{"compound": "GeSi2", "space_group": "Cm", "method": "GGA-PBEsol", "shortest Ge–neighbor distance in the first coordination shell [angstrom]": 2.391, "maximum first-shell bond length around germanium [angstrom]": 2.445}